NaO3RbTi in C2/c, no. 15 by DFT (r2SCAN) -> mean Bader basin volume (Rb) 24.3 Å³, mean Bader basin volume (Na) 8.2 Å³, mean Bader basin volume (Ti) 7.6 Å³, mean Bader basin volume (O) 16.4 Å³
CoCuGe2La in I-4m2, no. 119 by DFT (r2SCAN) -> mean Bader basin volume (La) 21.3 Å³, mean Bader basin volume (Co) 14.5 Å³, mean Bader basin volume (Cu) 14.4 Å³, mean Bader basin volume (Ge) 19.7 Å³
AgBiS2 in I41/amd by DFT (r2SCAN) -> mean Bader basin volume (Ag) 19.6 Å³, mean Bader basin volume (Bi) 21.2 Å³, mean Bader basin volume (S) 24.5 Å³
Ir3NiZn4 in I4/mmm, no. 139 by DFT (r2SCAN) -> mean Bader basin volume (Ni) 11.9 Å³, mean Bader basin volume (Ir) 17.8 Å³, mean Bader basin volume (Zn) 9.9 Å³
MgPd3Sn in C2/c, no. 15 by DFT (r2SCAN) -> mean Bader basin volume (Mg) 5.5 Å³, mean Bader basin volume (Pd) 19.5 Å³, mean Bader basin volume (Sn) 17.4 Å³
Cu2FeSnS4 in P-42m by DFT (r2SCAN) -> mean Bader basin volume (Cu) 13.8 Å³, mean Bader basin volume (Fe) 13.0 Å³, mean Bader basin volume (Sn) 18.9 Å³, mean Bader basin volume (S) 24.5 Å³
As3InPd4Sr2 in P-4m2, no. 115 by DFT (r2SCAN) -> mean Bader basin volume (Sr) 18.4 Å³, mean Bader basin volume (Pd) 20.9 Å³, mean Bader basin volume (In) 20.2 Å³, mean Bader basin volume (As) 21.7 Å³
MgAu2In in P2/m by DFT (r2SCAN) -> mean Bader basin volume (Mg) 5.6 Å³, mean Bader basin volume (Au) 25.7 Å³, mean Bader basin volume (In) 18.4 Å³
CeSe2Cl2 in C2/m by r²SCAN+rVV10 -> mean Bader basin volume (Ce) 18.1 Å³, mean Bader basin volume (Se) 31.3 Å³, mean Bader basin volume (Cl) 29.8 Å³
Co2P2O7 in P21/c by r²SCAN+U -> mean Bader basin volume (Co) 9.8 Å³, mean Bader basin volume (P) 2.6 Å³, mean Bader basin volume (O) 13.4 Å³
SrCaNi in P21/m by r²SCAN+rVV10 -> mean Bader basin volume (Sr) 33.2 Å³, mean Bader basin volume (Ca) 28.4 Å³, mean Bader basin volume (Ni) 34.3 Å³
La4PSeTe2 in P2/m, no. 10 by r²SCAN+rVV10 -> mean Bader basin volume (La) 23.9 Å³, mean Bader basin volume (P) 32.8 Å³, mean Bader basin volume (Te) 42.1 Å³, mean Bader basin volume (Se) 33.2 Å³
BiSn in Fmmm, no. 69 by r²SCAN+rVV10 -> mean Bader basin volume (Sn) 28.5 Å³, mean Bader basin volume (Bi) 32.0 Å³
As2CaZr in R3m, no. 160 by DFT (r2SCAN) -> mean Bader basin volume (Ca) 14.4 Å³, mean Bader basin volume (Zr) 14.5 Å³, mean Bader basin volume (As) 32.6 Å³
AlFO in Pmmn, no. 59 by r²SCAN+rVV10 -> mean Bader basin volume (Al) 3.1 Å³, mean Bader basin volume (O) 12.4 Å³, mean Bader basin volume (F) 13.6 Å³
Rb3Mn2SnCl9 in P-3m1 by r²SCAN+U+rVV10 -> mean Bader basin volume (Rb) 29.8 Å³, mean Bader basin volume (Mn) 11.0 Å³, mean Bader basin volume (Sn) 20.2 Å³, mean Bader basin volume (Cl) 31.9 Å³
CrMo2Se4Te2 in Pc, no. 7 by r²SCAN+rVV10 -> mean Bader basin volume (Cr) 11.8 Å³, mean Bader basin volume (Mo) 14.2 Å³, mean Bader basin volume (Te) 30.1 Å³, mean Bader basin volume (Se) 24.9 Å³
Ca2PtAg in P21/m by DFT (r2SCAN) -> mean Bader basin volume (Ca) 14.7 Å³, mean Bader basin volume (Pt) 36.5 Å³, mean Bader basin volume (Ag) 31.6 Å³
Cr4F11O in P1, no. 1 by r²SCAN+U -> mean Bader basin volume (Cr) 7.3 Å³, mean Bader basin volume (O) 13.3 Å³, mean Bader basin volume (F) 12.7 Å³
AuPtScY in F-43m, no. 216 by DFT (r2SCAN) -> mean Bader basin volume (Y) 14.1 Å³, mean Bader basin volume (Sc) 11.3 Å³, mean Bader basin volume (Pt) 28.8 Å³, mean Bader basin volume (Au) 27.1 Å³
Sc6ZnAs2 in P-62m by DFT (r2SCAN) -> mean Bader basin volume (Sc) 14.3 Å³, mean Bader basin volume (Zn) 33.2 Å³, mean Bader basin volume (As) 33.1 Å³
C10H12CdCl2CuN4O7 in P-1, no. 2 by r²SCAN+rVV10 -> mean Bader basin volume (Cl) 32.8 Å³
(C8H14N2)Br2 in P-1, no. 2 by r²SCAN+rVV10 -> mean Bader basin volume (C) 10.0 Å³, mean Bader basin volume (H) 4.9 Å³, mean Bader basin volume (N) 12.7 Å³, mean Bader basin volume (Br) 39.4 Å³
AuN2STi4 in P-6m2, no. 187 by DFT (r2SCAN) -> mean Bader basin volume (Au) 24.1 Å³, mean Bader basin volume (Ti) 9.0 Å³, mean Bader basin volume (N) 11.8 Å³, mean Bader basin volume (S) 18.2 Å³
Au6PdZn in I4/mmm, no. 139 by DFT (r2SCAN) -> mean Bader basin volume (Pd) 15.8 Å³, mean Bader basin volume (Au) 17.8 Å³, mean Bader basin volume (Zn) 11.2 Å³
Bi2NiPd in P-3m1, no. 164 by DFT (r2SCAN) -> mean Bader basin volume (Ni) 14.0 Å³, mean Bader basin volume (Pd) 19.6 Å³, mean Bader basin volume (Bi) 25.1 Å³
C4N4NiZn in P42/mcm, no. 132 by DFT (r2SCAN) -> mean Bader basin volume (Zn) 11.7 Å³, mean Bader basin volume (Ni) 14.5 Å³, mean Bader basin volume (C) 12.5 Å³, mean Bader basin volume (N) 22.6 Å³
MnCrTe4 in P2/m by r²SCAN+rVV10 -> mean Bader basin volume (Mn) 12.3 Å³, mean Bader basin volume (Cr) 12.0 Å³, mean Bader basin volume (Te) 33.4 Å³
BaIrSn in C2/m, no. 12 by DFT (r2SCAN) -> mean Bader basin volume (Ba) 28.2 Å³, mean Bader basin volume (Ir) 27.0 Å³, mean Bader basin volume (Sn) 31.1 Å³
CdI2O2Sr2 in P21/c, no. 14 by r²SCAN+rVV10 -> mean Bader basin volume (Sr) 18.6 Å³, mean Bader basin volume (Cd) 17.8 Å³, mean Bader basin volume (O) 17.0 Å³, mean Bader basin volume (I) 43.1 Å³
macedonite (O3PbTi) by DFT (r2SCAN) -> mean Bader basin volume (Pb) 19.9 Å³, mean Bader basin volume (Ti) 7.4 Å³, mean Bader basin volume (O) 13.0 Å³
C14H16CuF6N8O6S2 in P-1 by r²SCAN+rVV10 -> mean Bader basin volume (F) 14.8 Å³